{"formula": "ZnCd2Te3", "sg": "P3m1", "xc": "LDA", "second-order elastic constant C33 [GPa]": 83.37, "second-order elastic constant C44 [GPa]": 15.37, "ν_VRH": 0.335, "longitudinal sound velocity vl (polycrystalline) [km s⁻¹]": 3.464, "polycrystalline shear wave velocity [km s⁻¹]": 1.725, "elastic-constant Debye temperature TD [K]": 182.6}
{"formula": "Ir2Pt2GeSi3", "sg": "Pm", "case": "+3% uniaxial strain along [100]", "xc": "vdW-DF", "theoretical band-gap energy [eV]": 0.00}
{"formula": "MgSnN2", "sg": "R3m", "xc": "PBE", "heat of formation [eV/atom]": -0.21}
{"formula": "Sr3Hf2SnO9", "sg": "P4/mmm", "case": "at 2.5 GPa", "xc": "r2SCAN", "reciprocal of the direction-averaged inverse hole effective mass [mₑ]": 1.313}
{"formula": "Ni3CoFe4", "sg": "P4mm", "xc": "revPBE", "magnetization M [μB per atom]": 1.70}
{"formula": "IrPtAl2", "sg": "P4/mmm", "case": "+1% biaxial strain in the (001) plane", "xc": "WC", "DOS within ~0.2 eV of EF [states/eV per atom]": 0.258, "Fermi velocity averaged over the Fermi surface [10⁵ m/s]": 7.968}
{"formula": "MoTiCa2O6", "sg": "P4/mmm", "case": "lattice fixed to that of Ca2TiMnO6", "xc": "PBEsol", "theoretical band-gap energy [eV]": 0.00}
{"formula": "VMoS2Se2", "sg": "P-6m2", "xc": "PBE+D3(BJ)", "V/N [Å^3/atom]": 18.0}
{"formula": "Si9Ge3N16", "sg": "P1", "case": "-1% biaxial strain parallel to (100)", "xc": "PBE", "longest N–neighbour distance in the first coordination sphere [Å]": 1.861, "lattice strain Δd/d0 of the (100) planes [%]": 0.594}
{"formula": "AgInCuSn", "sg": "Pm", "xc": "PBEsol", "minimum first-shell coordination distance d_min of In [Å]": 2.691, "longest In–neighbour distance in the first coordination sphere [Å]": 3.204}
{"formula": "cristobalite-type GeO2", "sg": "P4_12_12", "case": "-2.4% biaxial strain parallel to (001), zero out-of-plane strain", "xc": "PBE", "average distance from each atom to its closest neighbor [Å]": 1.780, "minimum first-shell coordination distance d_min of Ge [Å]": 1.780, "longest Ge–neighbour distance in the first coordination sphere [Å]": 1.783}
{"formula": "Sn2AsF", "sg": "Pmn2_1", "xc": "rev-vdW-DF2", "electron effective mass m* [mₑ]": 0.19}
{"formula": "GaB3N2As2", "sg": "Pmm2", "xc": "rVV10", "a-axis length [Å]": 3.184, "lattice parameter b [Å]": 6.660, "cell parameter along the c axis [Å]": 5.540, "density [g/cm³]": 3.958, "average distance from each atom to its closest neighbor [Å]": 1.646}
{"formula": "ZnO", "sg": "F-43m", "case": "-1.5% biaxial strain in the (111) plane", "xc": "LDA+U", "theoretical band-gap energy [eV]": 1.50, "experimental value": "unstrained ZnO (zinc blende, F-43m): band gap 3.27 eV"}
{"formula": "ZnAgZrC2", "sg": "I-4m2", "case": "at 6 GPa", "xc": "PBE", "frequency of the lowest Γ-point optical mode (negative values denote imaginary frequencies) [cm⁻¹]": -38.98}
{"formula": "In4AgPt", "sg": "P4/mmm", "xc": "r2SCAN", "theoretical band-gap energy [eV]": 0.00}
{"formula": "BaCl2", "sg": "Pnma", "case": "-1.2% biaxial strain in the (001) plane", "xc": "GLLB-SC", "theoretical Eg^dir [eV]": 8.486}
{"formula": "Ag3In5Sn3Sb", "sg": "Amm2", "xc": "PET-OMat-S (machine-learned potential)", "remark": "doubtful: it relaxed to a cell whose proportions differ from the given one's by over 8%; without LO-TO splitting", "maximum zone-center phonon frequency (no LO-TO splitting) [cm⁻¹]": 135}
{"formula": "CuAu-type PtNi", "xc": "PBE", "magnetization M [μB per atom]": 0.56, "experimental value": "PtNi (disordered, Fm-3m): saturation moment per atom 0.25 μB (disordered, vibrating sample magnetometer)"}
{"formula": "Hg2PBr", "sg": "P3m1", "case": "lattice fixed to that of Hg2AsBr", "xc": "TPSS", "DOS within ~0.2 eV of EF [states/eV per atom]": 0.289, "Fermi velocity averaged over the Fermi surface [10⁵ m/s]": 5.781}
{"formula": "Ge3Si", "sg": "C2/m", "case": "-3% biaxial strain parallel to (001), zero out-of-plane strain", "xc": "Tersoff (force field)", "strain energy Es [meV atom⁻¹]": 26.38, "mean in-plane stress σ∥ (positive = tensile) [GPa]": -6.843}
{"formula": "HfSSe", "sg": "P3m1", "case": "[11-20] axis strained uniaxially by +2%", "xc": "LDA", "V/N [Å^3/atom]": 22.2}
{"formula": "CsCl", "sg": "F-43m", "xc": "SevenNet-l3i5 (machine-learned potential)", "total energy with respect to the NaCl-type structure [meV atom⁻¹]": 105.9}
{"formula": "AlBN2", "sg": "P3m1", "case": "+1% biaxial strain parallel to (0001)", "xc": "PBEsol", "remark": "without LO-TO splitting", "maximum zone-center phonon frequency (no LO-TO splitting) [cm⁻¹]": 1017}